DFT results

Compound	System	Functional	Remark	Result
Y,Ge-codoped polar orthorhombic (Pca2_1) ZrO<sub>2</sub> with Y on 6.25% and Ge on 3.12% of the cation sites and compensating vacancies on 1.56% of the O sites	unstressed, one Zr<sub>29</sub>Y<sub>2</sub>GeO<sub>63</sub> special quasi-random structure, single-domain, long axis labelled 1, positive 3 along the polarization relative to the fluorite parent phase	DFT-r2SCAN	not checked against measurements	piezoelectric constant d31 -1.8 pm/V; piezoelectric constant d32 -3.2 pm/V; piezoelectric constant d15 0.3 pm/V; piezoelectric constant d24 12.3 pm/V
H-transfer step from adsorbed CCH<sub>2</sub>CH<sub>2</sub>C to the Ru(0001) surface, CCH<sub>2</sub>CH<sub>2</sub>C* → CCH<sub>2</sub>CHC* + H*	-	harmonic transition-state theory on optB88-vdW//rev-vdW-DF2	the same calculation in rev-vdW-DF2 missed its lab check on barriers	log10 of the forward rate constant in s⁻¹ (200 °C) 7.7; log10 of the forward rate constant in s⁻¹ (300 °C) 8.6; log10 of the forward rate constant in s⁻¹ (400 °C) 9.3; log10 of the backward rate constant in s⁻¹ (300 °C, per site at unit coverages) 6.9
SiO<sub>2</sub>(101) (α-cristobalite, 4.9 single SiOH/nm²)	reaction O-[C3H9Si]* + MoO2Cl2 → O-MoOCl2(O[C3H9Si])* at a full inhibitor layer of (dimethylamino)trimethylsilane (bound by SiMe3(NMe2) + H* → SiC3H9* + C2H7N; 2.5 per nm²), A = 1.63 nm², P = 10 Pa	transition-state theory on ωB97M-V//r2SCAN+rVV10	not checked against measurements; with estimated vibrations	log10 of the rate constant of the reaction from the adsorbed state in s⁻¹ (400 °C) -3.2
amorphous HfO<sub>2</sub> with 6.7 OH per 100 Å² of surface	reaction O-H* + HfCpCl3 → O-Hf(C5H5)Cl2* + HCl (HfCpCl3 = trichloro(cyclopentadienyl)hafnium) at a full inhibitor layer of bis(dimethylamino)dimethylsilane (bound by SiMe2(NMe2)2 + H* → SiC4H12N* + C2H7N; 1.7 per nm²), less one molecule per cell,, simulation cell cross-section 1.19 nm²	rev-vdW-DF2//r2SCAN+rVV10	not checked against measurements; one patch of a glass that a learned potential made; the separated products may be too high	reaction energy (from the separated reactants to the separated products) -0.50 eV